According to DFT (PBEsol), ReAgKBrCl₅ (P1, triclinic) has a V/N of 28 Å^3/atom. At the r²SCAN+SOC level, a neutral vacant Cu site (Vac_{Cu}) (4-fold site) in intermetallic La₂PdCu₃Al₄ (P-4m2, tetragonal) (40 atoms per supercell) shows an electronic density of states near the Fermi level (within about 0.4 eV) of 0.581 states/eV per atom. At the r²SCAN+rVV10 level, LaNiGe2 (Cmcm) shows an electronic density of states near the Fermi level (within about 0.2 eV) of 0.432 states/eV per atom. According to HSE06 hybrid DFT, a neutral O interstitial in Sc3In3Al2N8 (P3m1) (32-atom cell, from the pure elements) has an E_f of 0.4 eV. At the PBEsol+SOC level, a (11-20) slab of manganese platinum germanide MnPtGe (P-6m2, hexagonal) (film thickness 4.2 Å) shows an E_surf of 1.4 J m-2. At the HSE06 hybrid DFT level, intermetallic Pt₇Cu₅ (Pmm2, orthorhombic) shows a ΔEf of -0.2 eV/atom. At the optPBE-vdW level, BaZn2GaP (I4mm) shows an electronic density of states near the Fermi level (within about 0.4 eV) of 0.200 states/eV per atom. At the HSE06 hybrid DFT level, the (10-10) surface of Zr2Fe3Si (P63/mmc) (4.3 Å film) shows a calculated band-gap energy of 0.0 eV. According to HSE06 hybrid DFT, In2Al3GaP4As2 (C2) has a calculated band-gap energy of 2.0 eV. At the r²SCAN+D3(BJ) level, a 2D sheet of SbAt₃ (R-3, rhombohedral) (2-layer) shows a CBM effective mass of 0.25 m₀. According to DFT (PBEsol), a (010) slab of hafnium telluride Hf₂Te₃ (P2₁/m, monoclinic) (film thickness 9.7 Å) has an electronic density of states near the Fermi level (within about 0.2 eV) of 0.415 states/eV per atom. At the HSE12s level, intermetallic IrCo₂Ga (F-43m, cubic) shows an electronic density of states near the Fermi level (within about 0.2 eV) of 0.333 states/eV per atom, a spin polarisation near the Fermi level of -22.66 % and a largest on-site spin moment of 2.361 Bohr magnetons. According to r2SCAN meta-GGA, CdMg₇Ge₄O₁₆ (C222₁, orthorhombic) (intermediate pair) has a pair interaction energy E_int (negative values indicate attraction) of -0.179 eV. According to MS1, UNI (P4/nmm, tetragonal) has a total magnetic moment per atom of 0.7 μB/atom. At the r²SCAN+D3(BJ) level, Ge substituting for Sn (site 5 of 5) in Sn5S9Se (P3m1) (1 in 15) shows a substitution energy of 1.0 eV. At the DFT (PBEsol) level, the gallium aluminum nitride Ga₂Al₅N₇ (R3m, rhombohedral) shows a ΔEf of -1.2 eV/atom.